Relaxed structures from a DFT study of these cases:
- an O vacancy with added S near the interface of amorphous HfO2 on amorphous SiO2
- an O vacancy near the interface of amorphous HfO2 on amorphous SiO2

They can include metastable forms and reference structures, such as a clean host or a free molecule. Learned potentials proposed many of the starting structures, and made any amorphous part.

A periodic cell (Hf40O149SSi35), relaxed in r2SCAN:
225
Lattice="11 0 0 0 11 0 0 0 24.3671" pbc="T T T"
O 7.049 3.699 0.083
Si 8.001 2.378 0.197
Hf 8.065 7.357 0.175
Hf 3.344 10.775 0.212
O 1.241 3.278 0.56
O 0.846 8.752 0.605
O 7.023 1.266 0.93
Hf 4.358 7.618 0.894
O 9.32 2.803 1.086
Hf 10.621 4.604 1.165
O 6.273 8.012 1.233
O 1.675 0.29 1.263
O 9.06 8.723 1.417
Hf 10.847 10.433 1.415
O 8.742 5.832 1.506
Hf 7.279 10.084 1.482
O 4.02 0.902 1.855
O 3.471 9.295 1.864
O 9.013 0.154 1.982
Hf 2.273 2.122 2.057
O 0.671 5.874 2.284
O 4.176 3.385 2.501
O 3.461 6.718 2.458
Hf 5.675 1.961 2.682
O 0.163 1.363 2.904
O 5.855 10.794 2.925
O 7.392 3.021 2.978
O 0.214 9.147 3.022
Hf 9.245 1.884 3.114
O 9.835 4.121 3.235
Hf 7.922 4.979 3.227
Hf 1.639 7.639 3.205
O 7.553 9.128 3.304
O 1.511 3.455 3.385
Hf 9.352 8.279 3.426
Hf 3.749 10.466 3.487
O 6.002 5.507 3.62
Hf 4.038 5.102 3.652
O 2.564 1.017 3.901
Hf 0.405 4.99 4.332
O 8.185 0.589 4.365
O 8.37 6.663 4.351
O 10.938 7.1 4.408
O 2.776 8.762 4.447
O 5.372 1.689 4.612
O 2.214 5.98 4.574
Hf 6.687 10.092 4.846
Hf 1.128 1.962 4.971
O 10.01 2.314 5.164
O 4.698 10.184 5.215
O 3.909 3.88 5.288
O 9.286 9.087 5.319
O 7.663 4.421 5.449
O 6.159 8.165 5.44
O 4.496 6.286 5.548
O 0.297 0.15 5.676
Hf 6.564 6.212 5.73
O 1.305 3.865 5.8
O 10.202 5.293 6.035
Hf 9.216 0.324 6.073
Hf 4.142 8.369 6.104
Hf 9.852 7.295 6.243
Hf 4.467 2.195 6.316
Hf 2.792 5.149 6.549
O 2.442 1.625 6.585
Hf 9.107 3.607 6.579
O 7.307 10.643 6.694
O 8.062 6.814 7.07
O 0.523 8.035 7.087
O 8.406 1.819 7.163
Hf 0.836 10.08 7.237
O 2.784 9.706 7.343
O 3.222 7.005 7.449
O 4.895 0.559 7.523
O 5.943 2.877 7.56
O 9.806 10.272 7.749
O 3.449 3.674 7.893
O 5.098 8.762 7.869
O 0.016 3.072 7.958
O 1.311 5.491 8.006
O 5.872 5.778 8.02
Hf 6.774 0.971 8.211
Hf 1.844 2.255 8.456
O 8.821 4.274 8.477
O 0.851 0.506 8.662
Hf 1.712 7.402 8.739
Hf 4.034 10.327 8.928
Hf 7.835 6.064 8.967
O 9.881 6.559 9.102
Hf 5.123 3.995 9.203
Hf 10.848 4.636 9.192
Hf 4.917 7.358 9.285
O 3.317 1.263 9.472
O 0.483 8.97 9.53
O 8.436 1.115 9.646
O 3.209 8.469 9.649
O 6.108 10.444 9.592
Hf 10.07 10.829 9.713
O 6.928 7.634 9.755
O 3.828 5.764 9.898
O 5.964 2.181 10.019
O 6.856 4.604 10.121
O 1.424 3.54 10.231
O 1.115 6.3 10.472
Hf 7.97 2.912 10.56
O 9.066 9.253 10.614
O 9.888 3.555 10.78
Hf 10.486 7.738 10.804
O 4.007 3.623 10.985
Hf 7.051 9.345 10.989
O 10.882 0.808 11.166
O 3.881 10.564 11.225
O 5.138 8.313 11.282
Hf 4.204 1.651 11.352
Hf 2.606 5.052 11.407
Hf 0.319 2.562 11.841
S 8.895 6.074 11.828
Si 4.171 9.288 12.17
O 7.36 10.875 12.167
O 2.389 1.878 12.322
O 7.839 2.435 12.421
O 0.271 8.007 12.552
O 5.427 1.546 12.876
O 0.964 4.336 12.918
Si 6.993 1.182 13.034
O 3.457 5.865 13.001
O 2.922 8.676 12.997
O 7.247 8.22 13.054
O 5.185 9.762 13.384
Si 8.337 7.083 13.541
O 0.324 1.902 13.744
Si 1.852 1.428 13.826
O 1.996 10.857 13.992
Si 0.045 7.66 14.105
Si 6.099 8.697 14.172
O 9.569 4.18 14.292
Si 0.182 4.576 14.367
Si 4.287 6.034 14.371
O 5.283 7.334 14.391
O 9.459 7.906 14.369
Si 2.333 9.35 14.367
O 7.673 6.006 14.543
O 7.409 0.926 14.577
O 5.075 4.629 14.624
O 0.369 6.165 14.568
O 2.787 2.183 14.882
O 1.009 8.64 14.938
Si 8.4 4.748 15.283
O 6.961 9.412 15.342
O 3.419 9.321 15.567
O 3.429 6.282 15.745
O 7.199 3.789 15.831
O 0.691 3.91 15.753
Si 7.603 10.881 15.771
Si 5.578 3.921 16.003
O 4.902 2.474 16.303
O 9.146 10.923 16.295
Si 3.349 2.025 16.386
O 9.238 5.287 16.548
O 0.235 1.488 16.831
O 3.044 0.533 16.902
Si 3.336 9.966 17.05
O 6.765 0.333 17.07
Si 0.836 3.001 17.077
O 5.038 4.846 17.241
Si 4.17 6.227 17.196
O 2.437 2.954 17.354
O 5.281 7.388 17.415
Si 9.957 0.705 17.472
O 4.723 9.878 17.795
O 2.33 9.099 17.97
Si 8.935 5.726 18.061
O 7.606 6.585 18.106
Si 6.141 10.413 18.222
O 9.099 1.865 18.253
O 3.07 6.512 18.349
O 0.1 3.538 18.43
Si 6.434 7.553 18.542
O 7.005 9.072 18.523
O 10.176 6.603 18.572
O 10.365 10.643 18.633
O 8.679 4.401 18.944
Si 9.665 3.14 19.098
Si 2.59 7.911 19.053
O 5.969 0.294 19.542
O 1.221 7.639 19.803
Si 10.678 7.27 19.942
O 5.918 7.134 20.026
Si 9.893 10.245 20.138
O 3.663 8.401 20.181
O 9.874 8.638 20.275
O 8.412 10.794 20.457
Si 7.016 0.548 20.722
O 9.708 2.843 20.706
O 7.213 2.135 20.83
O 10.489 6.187 21.137
Si 4.748 7.572 21.063
O 10.906 10.924 21.205
Si 8.389 2.867 21.658
O 3.967 6.294 21.676
O 7.864 4.345 22.036
O 6.341 0.004 22.074
O 5.442 8.511 22.213
O 1.01 1.886 22.604
Si 0.438 0.351 22.661
O 5.236 4.244 22.652
Si 10.683 6.584 22.698
O 1.053 7.508 22.667
O 2.623 4.13 22.763
Si 3.908 5.161 22.853
Si 6.163 9.727 23.014
O 1.739 10.296 22.965
O 8.561 2.046 23.062
Si 6.717 4.646 23.156
O 9.45 7.464 23.183
Si 2.005 2.819 23.501
O 6.795 6.178 23.57
Si 1.611 8.695 23.574
O 10.788 5.324 23.717
O 3.215 8.633 23.838
O 7.533 9.336 23.785
O 10.467 0.053 23.887
O 3.141 1.811 24.079
O 3.956 5.941 24.26
O 5.295 10.234 24.308

A periodic cell (Hf40O149SSi35, charge +1, net moment 1 μB), relaxed in r2SCAN:
225
Lattice="11 0 0 0 11 0 0 0 24.3671" pbc="T T T"
O 7.04 3.698 0.095
Hf 8.076 7.36 0.135
Si 7.993 2.374 0.2
Hf 3.339 10.77 0.203
O 1.248 3.271 0.549
O 0.83 8.74 0.549
O 7.021 1.258 0.939
Hf 4.373 7.619 0.882
O 9.322 2.805 1.074
Hf 10.643 4.607 1.138
O 6.29 8.006 1.236
O 1.669 0.276 1.257
O 8.763 5.814 1.444
O 9.066 8.72 1.395
Hf 10.846 10.403 1.356
Hf 7.279 10.075 1.47
O 4.013 0.888 1.85
O 3.431 9.266 1.875
O 9.035 0.149 1.963
Hf 2.269 2.113 2.044
O 0.678 5.885 2.273
O 3.478 6.705 2.447
O 4.192 3.371 2.493
Hf 5.68 1.948 2.671
O 0.196 1.418 2.901
O 5.842 10.781 2.913
O 7.4 3.01 2.959
O 0.236 9.143 2.985
Hf 9.264 1.881 3.084
Hf 7.934 4.965 3.138
O 9.845 4.129 3.218
Hf 1.672 7.647 3.18
O 7.579 9.157 3.302
O 1.555 3.482 3.38
Hf 9.37 8.293 3.395
Hf 3.737 10.456 3.482
Hf 4.034 5.084 3.632
O 6.008 5.503 3.572
O 2.581 1.025 3.905
O 8.197 0.598 4.349
Hf 0.415 5.005 4.307
O 8.363 6.662 4.269
O 10.954 7.115 4.4
O 2.773 8.756 4.466
O 5.407 1.675 4.616
O 2.229 5.982 4.566
Hf 6.681 10.128 4.823
Hf 1.138 1.983 4.951
O 10.018 2.315 5.147
O 4.688 10.19 5.214
O 3.912 3.875 5.29
O 9.318 9.091 5.302
O 7.658 4.423 5.409
O 6.17 8.195 5.406
O 4.527 6.284 5.529
O 0.307 0.162 5.64
Hf 6.588 6.241 5.59
O 1.298 3.876 5.799
O 10.202 5.303 6.008
Hf 9.226 0.334 6.054
Hf 4.163 8.362 6.1
Hf 9.876 7.314 6.203
Hf 4.473 2.184 6.299
Hf 9.099 3.615 6.514
Hf 2.79 5.147 6.539
O 2.444 1.62 6.586
O 7.326 10.639 6.681
O 8.063 6.809 7.005
O 8.408 1.828 7.142
O 0.496 8.051 7.14
Hf 0.866 10.098 7.184
O 3.195 7.008 7.409
O 2.804 9.688 7.351
O 4.91 0.547 7.515
O 5.937 2.873 7.558
O 9.844 10.286 7.737
O 3.439 3.682 7.905
O 5.121 8.719 7.887
O 0.031 3.041 7.98
O 1.285 5.513 8.004
O 5.827 5.773 8.072
Hf 6.793 0.965 8.188
O 8.841 4.272 8.418
Hf 1.853 2.244 8.457
O 0.901 0.457 8.662
Hf 1.741 7.406 8.747
Hf 7.791 6.009 8.854
Hf 4.049 10.329 8.921
Hf 5.127 3.986 9.19
Hf 10.844 4.629 9.178
O 9.787 6.515 9.252
Hf 4.948 7.355 9.335
O 3.341 1.271 9.469
O 8.446 1.081 9.628
O 0.485 8.942 9.612
O 6.138 10.418 9.568
O 3.234 8.472 9.663
Hf 10.106 10.798 9.701
O 3.79 5.798 9.9
O 6.996 7.531 9.875
O 5.975 2.17 10.02
O 6.9 4.576 10.114
O 1.406 3.555 10.245
O 1.095 6.298 10.476
Hf 7.97 2.863 10.557
O 9.079 9.235 10.65
O 9.846 3.668 10.828
Hf 10.486 7.715 10.816
O 4.016 3.641 10.967
Hf 7.064 9.364 10.981
O 10.848 0.894 11.109
O 3.898 10.578 11.209
O 5.169 8.331 11.299
Hf 4.192 1.67 11.354
Hf 2.602 5.059 11.399
Hf 0.292 2.614 11.851
S 8.752 6.019 12.038
Si 4.174 9.305 12.16
O 7.343 10.871 12.181
O 2.371 1.932 12.313
O 7.853 2.417 12.427
O 0.209 7.876 12.609
O 5.421 1.565 12.871
O 0.908 4.388 12.947
Si 6.981 1.184 13.046
O 3.438 5.862 13.003
O 2.915 8.689 12.969
O 7.27 8.239 13.126
O 5.168 9.789 13.384
O 0.304 1.9 13.729
Si 1.842 1.453 13.813
Si 8.313 7.161 13.774
O 2.029 10.883 13.946
Si 0.068 7.66 14.191
Si 6.056 8.725 14.196
O 9.521 4.324 14.261
Si 2.362 9.382 14.347
Si 0.169 4.613 14.41
Si 4.27 6.037 14.371
O 5.252 7.349 14.362
O 9.494 7.948 14.514
O 7.379 0.93 14.591
O 5.08 4.644 14.618
O 0.396 6.183 14.702
O 7.643 6.104 14.774
O 2.76 2.211 14.877
O 1.036 8.691 14.933
Si 8.376 4.765 15.365
O 6.919 9.427 15.37
O 3.449 9.342 15.543
O 3.419 6.283 15.745
O 7.181 3.772 15.832
O 0.614 3.858 15.76
Si 7.579 10.896 15.794
Si 5.558 3.919 16
O 4.882 2.472 16.286
O 9.127 10.93 16.291
Si 3.329 2.03 16.378
O 9.263 5.183 16.628
O 3.032 0.534 16.881
O 0.227 1.46 16.86
Si 3.343 9.971 17.037
O 6.76 0.352 17.1
Si 0.811 2.977 17.101
O 5.02 4.839 17.239
Si 4.16 6.225 17.199
O 2.417 2.958 17.347
O 5.28 7.38 17.403
Si 9.934 0.692 17.487
O 4.725 9.88 17.786
O 2.335 9.092 17.939
Si 8.932 5.7 18.117
O 7.597 6.553 18.091
Si 6.14 10.405 18.236
O 9.088 1.862 18.268
O 3.062 6.512 18.349
O 0.093 3.521 18.457
Si 6.437 7.541 18.53
O 7.011 9.06 18.504
O 10.165 6.612 18.576
O 10.314 10.61 18.633
O 8.682 4.396 19.026
Si 2.587 7.919 19.043
Si 9.662 3.121 19.133
O 5.957 0.26 19.569
O 1.211 7.672 19.784
Si 10.678 7.275 19.943
O 5.919 7.133 20.014
O 3.663 8.404 20.17
Si 9.871 10.23 20.15
O 9.857 8.625 20.302
O 8.396 10.779 20.499
Si 7.001 0.542 20.746
O 9.713 2.8 20.734
O 7.204 2.129 20.83
Si 4.747 7.572 21.05
O 10.51 6.171 21.121
O 10.917 10.921 21.177
Si 8.382 2.848 21.668
O 3.971 6.294 21.666
O 6.313 0.023 22.104
O 7.876 4.33 22.052
O 5.442 8.511 22.201
Si 0.453 0.354 22.627
O 1.026 1.887 22.582
O 5.24 4.241 22.646
O 1.083 7.499 22.627
Si 10.714 6.574 22.677
O 2.633 4.13 22.759
Si 3.915 5.163 22.843
O 1.753 10.297 22.94
Si 6.153 9.723 23.015
O 8.537 2.021 23.07
Si 6.719 4.639 23.157
O 9.48 7.451 23.168
Si 2.015 2.816 23.487
Si 1.624 8.692 23.535
O 6.797 6.176 23.56
O 10.831 5.318 23.697
O 10.474 0.057 23.849
O 3.221 8.637 23.831
O 7.535 9.333 23.77
O 3.141 1.802 24.077
O 3.967 5.948 24.25
O 5.294 10.2 24.331

A periodic cell (Hf40O149SSi35, charge +2), relaxed in r2SCAN:
225
Lattice="11 0 0 0 11 0 0 0 24.3671" pbc="T T T"
O 7.019 3.681 0.101
Hf 8.05 7.363 0.12
Si 7.99 2.372 0.196
Hf 3.297 10.735 0.23
O 0.817 8.655 0.497
O 1.212 3.284 0.595
Hf 4.362 7.601 0.884
O 7.039 1.245 0.955
O 9.307 2.817 1.086
Hf 10.597 4.628 1.128
O 6.271 8.023 1.246
Hf 10.79 10.272 1.248
O 1.585 0.236 1.285
O 9.063 8.72 1.391
O 8.739 5.823 1.452
Hf 7.273 10.08 1.477
O 3.97 0.863 1.88
O 3.398 9.252 1.881
O 9.082 0.151 1.976
Hf 2.228 2.072 2.055
O 0.651 5.868 2.305
O 4.151 3.361 2.515
O 3.464 6.697 2.458
Hf 5.656 1.946 2.675
O 0.23 1.566 2.933
O 5.83 10.781 2.917
O 7.385 3.003 2.977
O 0.232 9.111 2.958
Hf 9.24 1.894 3.091
O 9.822 4.135 3.235
Hf 7.911 4.973 3.15
Hf 1.673 7.64 3.2
O 7.581 9.162 3.302
Hf 9.364 8.286 3.414
O 1.538 3.455 3.501
Hf 3.721 10.441 3.499
Hf 4.032 5.087 3.64
O 5.993 5.503 3.592
O 2.545 0.99 3.926
Hf 0.366 5.031 4.322
O 8.359 6.657 4.277
O 8.19 0.6 4.354
O 10.951 7.126 4.434
O 2.774 8.747 4.483
O 5.386 1.689 4.614
O 2.216 5.965 4.577
Hf 6.677 10.125 4.828
Hf 1.12 1.942 4.998
O 10.009 2.309 5.166
O 4.686 10.203 5.228
O 3.891 3.879 5.303
O 9.3 9.085 5.315
O 7.646 4.428 5.421
O 6.163 8.195 5.415
O 4.512 6.294 5.544
O 0.293 0.131 5.65
Hf 6.583 6.238 5.638
O 1.305 3.883 5.818
O 10.199 5.303 6.026
Hf 9.213 0.324 6.069
Hf 4.167 8.384 6.119
Hf 9.88 7.329 6.245
Hf 4.474 2.189 6.314
Hf 9.079 3.612 6.533
O 2.446 1.62 6.605
Hf 2.84 5.192 6.563
O 7.312 10.65 6.684
O 8.063 6.818 7.017
O 0.524 8.07 7.128
O 8.417 1.823 7.168
Hf 0.861 10.116 7.233
O 2.797 9.698 7.383
O 4.907 0.559 7.533
O 3.248 7.024 7.461
O 5.946 2.877 7.562
O 9.828 10.279 7.752
O 0.072 3.115 7.858
O 3.454 3.692 7.904
O 5.131 8.752 7.897
O 1.311 5.538 7.972
O 5.856 5.781 8.046
Hf 6.788 0.973 8.214
O 8.859 4.285 8.431
Hf 1.88 2.26 8.488
O 0.845 0.529 8.672
Hf 1.743 7.433 8.752
Hf 7.812 6.036 8.885
Hf 4.068 10.331 8.952
Hf 5.133 3.997 9.209
Hf 10.86 4.675 9.162
O 9.838 6.562 9.155
Hf 4.946 7.357 9.326
O 3.341 1.271 9.476
O 8.446 1.109 9.642
O 0.495 8.974 9.591
O 6.142 10.438 9.592
O 3.238 8.476 9.676
Hf 10.079 10.819 9.724
O 6.987 7.576 9.831
O 3.82 5.784 9.906
O 5.978 2.185 10.026
O 6.896 4.593 10.11
O 1.408 3.551 10.209
O 1.093 6.287 10.445
Hf 7.972 2.888 10.573
O 9.077 9.242 10.652
O 9.877 3.652 10.779
Hf 10.487 7.733 10.81
O 4.009 3.635 10.976
Hf 7.063 9.362 11.017
O 10.839 0.877 11.145
O 3.905 10.578 11.218
O 5.165 8.325 11.289
Hf 4.2 1.667 11.378
Hf 2.611 5.062 11.416
Hf 0.307 2.608 11.854
S 8.815 6.037 11.932
Si 4.182 9.298 12.167
O 7.374 10.897 12.173
O 2.372 1.92 12.312
O 7.863 2.444 12.438
O 0.257 7.897 12.576
O 5.44 1.571 12.875
O 0.945 4.382 12.925
O 3.457 5.874 12.994
O 2.926 8.69 12.979
Si 7.003 1.196 13.055
O 7.275 8.236 13.09
O 5.201 9.781 13.369
O 0.313 1.92 13.733
Si 8.332 7.125 13.672
Si 1.846 1.449 13.822
O 2.009 10.876 13.941
Si 0.078 7.656 14.158
Si 6.084 8.715 14.191
O 9.556 4.282 14.25
Si 0.192 4.606 14.394
Si 4.287 6.038 14.372
O 5.273 7.348 14.366
O 9.495 7.922 14.438
Si 2.357 9.381 14.354
O 7.392 0.934 14.594
O 5.081 4.636 14.608
O 7.657 6.06 14.662
O 0.414 6.178 14.657
O 2.781 2.197 14.874
O 1.03 8.683 14.926
Si 8.388 4.755 15.321
O 6.953 9.422 15.354
O 3.449 9.352 15.541
O 3.427 6.285 15.737
O 7.193 3.771 15.809
O 0.646 3.873 15.753
Si 7.607 10.891 15.789
Si 5.571 3.916 15.99
O 4.9 2.466 16.28
O 9.159 10.937 16.266
Si 3.347 2.026 16.381
O 9.254 5.218 16.585
O 0.248 1.471 16.847
O 3.037 0.536 16.892
Si 3.351 9.971 17.042
O 6.795 0.333 17.102
Si 0.832 2.987 17.096
O 5.033 4.839 17.225
Si 4.16 6.217 17.196
O 2.438 2.967 17.34
O 5.265 7.384 17.417
Si 9.957 0.695 17.47
O 4.74 9.887 17.778
O 2.349 9.083 17.94
Si 8.921 5.703 18.084
O 7.574 6.536 18.082
Si 6.157 10.396 18.236
O 9.112 1.856 18.265
O 3.057 6.492 18.344
O 0.107 3.531 18.448
Si 6.428 7.531 18.538
O 7.012 9.045 18.522
O 10.144 6.624 18.551
O 10.328 10.599 18.606
O 8.687 4.391 18.988
Si 2.583 7.9 19.035
Si 9.675 3.126 19.119
O 5.976 0.259 19.565
O 1.202 7.649 19.766
Si 10.664 7.273 19.92
O 5.913 7.119 20.026
Si 9.889 10.233 20.124
O 3.65 8.383 20.176
O 9.864 8.631 20.298
O 8.426 10.798 20.498
Si 7.02 0.544 20.739
O 9.717 2.822 20.728
O 7.21 2.133 20.835
O 10.469 6.169 21.099
Si 4.739 7.561 21.055
O 10.961 10.927 21.13
Si 8.388 2.856 21.663
O 3.963 6.288 21.691
O 6.331 0.022 22.098
O 7.869 4.332 22.064
O 5.431 8.509 22.209
Si 0.454 0.339 22.596
O 1.009 1.878 22.62
Si 10.693 6.57 22.649
O 1.076 7.478 22.571
O 5.225 4.224 22.654
O 2.618 4.116 22.796
Si 3.904 5.149 22.857
O 1.753 10.282 22.946
Si 6.131 9.733 23.011
O 8.55 2.032 23.073
Si 6.703 4.625 23.16
O 9.47 7.452 23.172
Si 1.98 2.819 23.531
Si 1.629 8.654 23.489
O 6.776 6.161 23.578
O 10.814 5.324 23.688
O 3.216 8.612 23.83
O 7.506 9.34 23.79
O 10.439 10.994 23.78
O 3.079 1.799 24.17
O 3.963 5.926 24.271
O 5.255 10.226 24.315

A periodic cell (Hf40O149SSi35, charge +2), relaxed in r2SCAN:
225
Lattice="11 0 0 0 11 0 0 0 24.3671" pbc="T T T"
Hf 8.096 7.313 0.144
Si 8.081 2.306 0.217
O 7.071 3.605 0.176
Hf 3.277 10.668 0.266
O 0.847 8.578 0.502
O 1.246 3.232 0.58
O 7.115 1.145 0.913
Hf 4.408 7.552 0.906
O 9.4 2.758 1.093
Hf 10.675 4.618 1.15
O 8.795 5.675 1.305
O 6.327 7.994 1.311
Hf 10.827 10.173 1.258
O 1.586 0.197 1.389
O 9.108 8.632 1.461
Hf 7.365 10.007 1.511
O 3.982 0.788 1.883
O 3.392 9.169 1.924
O 9.186 0.134 2.019
Hf 2.292 2.107 2.069
O 4.26 3.247 2.365
O 0.607 5.96 2.358
Hf 5.749 1.842 2.519
O 3.485 6.63 2.458
O 7.475 2.874 2.917
O 5.888 10.702 2.853
Hf 7.878 4.859 2.955
O 0.292 9.063 3.01
O 0.358 1.708 3.084
Hf 9.362 1.877 3.126
O 9.862 4.131 3.243
Hf 1.771 7.627 3.227
O 1.877 3.714 3.334
O 5.94 5.38 3.419
O 7.742 9.248 3.396
Hf 3.899 4.88 3.529
Hf 3.737 10.426 3.509
Hf 9.463 8.265 3.563
O 8.311 6.6 3.98
O 2.749 1.129 4.063
O 8.35 0.608 4.44
Hf 0.384 5.066 4.35
O 5.606 1.593 4.493
O 2.827 8.765 4.516
O 2.267 6.017 4.61
O 10.984 7.104 4.632
Hf 6.745 10.235 4.818
Hf 1.165 2.063 5.003
O 4.741 10.249 5.195
O 9.985 2.395 5.296
O 3.93 3.855 5.3
O 7.58 4.408 5.282
Hf 6.651 6.318 5.297
O 6.233 8.286 5.34
O 9.369 8.94 5.527
O 0.325 0.233 5.62
O 4.658 6.281 5.654
O 1.3 3.928 5.79
Hf 4.44 2.013 6.02
O 10.143 5.272 6.107
Hf 9.29 0.473 6.207
Hf 4.279 8.394 6.159
Hf 8.919 3.713 6.511
Hf 2.85 5.241 6.525
Hf 9.992 7.296 6.521
O 2.432 1.642 6.65
O 7.414 10.706 6.709
O 7.944 6.67 6.949
O 2.979 9.752 7.149
Hf 1.093 10.187 7.107
O 5.792 2.821 7.343
O 0.661 8.2 7.257
O 4.869 0.546 7.398
O 8.485 1.9 7.424
O 3.315 7.033 7.521
O 10.136 10.477 7.842
O 1.271 5.613 7.902
O 5.19 8.797 7.929
O 3.344 3.834 7.98
Hf 6.696 0.988 8.149
O 0.125 2.977 8.105
Hf 1.95 2.319 8.535
O 8.782 4.312 8.505
O 1.542 0.289 8.827
O 5.804 5.588 8.788
Hf 7.803 6.152 8.929
O 9.83 6.702 8.941
Hf 1.835 7.377 8.906
Hf 3.889 10.532 8.892
Hf 5.057 3.738 9.078
Hf 10.869 4.698 9.102
Hf 4.932 7.524 9.42
O 3.779 1.705 9.513
O 3.217 8.729 9.602
O 5.854 10.743 9.599
O 8.294 0.385 9.67
O 6.606 2.554 9.734
O 7.045 7.847 9.677
O 0.569 8.891 9.812
Hf 10.328 10.592 9.781
O 3.41 6.254 10.068
Hf 8.541 2.416 10.321
O 1.508 3.58 10.311
O 0.903 6.149 10.428
O 10.488 1.318 10.712
Hf 7.171 9.684 10.708
O 9.956 3.815 10.766
O 9.207 9.227 10.799
O 7.649 5.371 10.938
Hf 10.44 7.602 10.86
O 4.147 3.822 11.001
O 5.195 8.611 11.211
O 3.735 10.785 11.288
Hf 4.09 1.811 11.546
Hf 2.6 5.152 11.453
Hf 0.298 2.775 11.887
S 8.838 5.905 11.896
Si 4.143 9.463 12.143
O 8.14 2.22 12.2
O 7.282 10.773 12.289
O 2.288 1.991 12.392
O 0.239 7.519 12.605
O 5.603 1.754 12.743
O 2.882 8.724 12.877
Si 7.115 1.213 12.986
O 7.114 8.167 13.043
O 0.807 4.388 13.06
O 3.357 5.908 13.103
O 5.067 9.869 13.434
O 0.162 1.791 13.634
Si 8.154 7.067 13.592
Si 1.694 1.397 13.86
O 1.915 10.835 13.877
Si 6.015 8.768 14.14
Si 10.969 7.527 14.189
O 9.376 7.837 14.305
Si 2.271 9.33 14.28
O 9.455 4.157 14.355
O 5.175 7.419 14.437
Si 0.051 4.563 14.533
Si 4.219 6.09 14.459
O 7.439 1.039 14.558
O 7.547 5.969 14.593
O 5.002 4.673 14.67
O 0.917 8.648 14.814
O 2.621 2.133 14.922
O 0.256 6.122 14.882
Si 8.28 4.714 15.348
O 6.931 9.497 15.265
O 3.3 9.303 15.516
Si 7.592 10.941 15.731
O 0.578 3.775 15.819
O 3.367 6.295 15.837
O 7.092 3.744 15.868
Si 5.475 3.901 16.029
O 4.801 2.438 16.242
O 9.137 10.926 16.245
Si 3.264 1.976 16.407
O 9.14 5.238 16.593
O 2.973 0.482 16.905
O 0.229 1.399 16.909
Si 3.312 9.919 17.016
O 6.786 0.365 17.06
Si 0.791 2.918 17.167
O 4.946 4.784 17.295
Si 4.11 6.184 17.285
O 2.396 2.913 17.401
Si 9.91 0.641 17.489
O 5.227 7.339 17.49
O 4.758 9.872 17.639
O 2.378 9.042 17.989
Si 8.879 5.676 18.113
O 7.559 6.541 18.164
Si 6.142 10.404 18.173
O 9.066 1.81 18.275
O 0.065 3.478 18.503
O 3.026 6.451 18.453
O 6.99 9.054 18.49
O 10.141 6.553 18.568
Si 6.408 7.541 18.578
O 10.258 10.531 18.618
O 8.639 4.347 18.993
Si 9.618 3.079 19.136
Si 2.566 7.878 19.109
O 5.95 0.243 19.523
O 1.151 7.681 19.791
Si 10.632 7.231 19.935
O 5.919 7.154 20.077
Si 9.836 10.168 20.143
O 3.62 8.347 20.27
O 9.784 8.563 20.308
O 8.385 10.76 20.517
Si 6.966 0.489 20.735
O 9.668 2.769 20.737
O 7.156 2.077 20.889
O 10.477 6.117 21.111
Si 4.734 7.516 21.117
O 10.929 10.839 21.147
Si 8.357 2.799 21.688
O 3.997 6.199 21.709
O 7.859 4.274 22.121
O 6.272 10.923 22.074
O 5.43 8.412 22.305
Si 0.45 0.266 22.602
O 1.012 1.804 22.61
O 1.105 7.432 22.556
Si 10.731 6.515 22.657
O 2.643 4.038 22.794
O 5.242 4.147 22.753
Si 3.917 5.08 22.892
O 1.758 10.219 22.959
O 8.585 1.973 23.082
Si 6.126 9.675 23.052
Si 6.718 4.565 23.243
O 9.504 7.392 23.189
Si 1.991 2.742 23.519
Si 1.656 8.588 23.493
O 10.908 5.284 23.697
O 6.773 6.1 23.668
O 7.524 9.3 23.811
O 10.456 10.926 23.805
O 3.233 8.552 23.858
O 3.08 1.714 24.164
O 3.953 5.881 24.295
O 5.238 10.169 24.34
